First-principles data

trigonal In4Al2As3Sb3 [No. 156] by DFT-PBEsol → arithmetic mean of the Voigt and Reuss shear moduli 25.21 GPa, Young's modulus E in the Hill approximation 65.12 GPa, elastic modulus C11 90.15 GPa, elastic modulus C12 36.19 GPa, elastic modulus C13 29.44 GPa, elastic modulus C33 98.42 GPa
tetragonal Mg2La2Pd [No. 139], under biaxial strain of -1.5% in the (001) plane by HSEsol → mean atomic volume 26.4 Å³/atom